Task: estimate the AM05 result for ordered Cs0.25Li0.75Br (Pm-3m) (remark: doubtful: the cell and its end members may not have kept one structure).
Answer: alloy formation enthalpy from the Fm-3m parent compounds LiBr and CsBr 277.8 meV/atom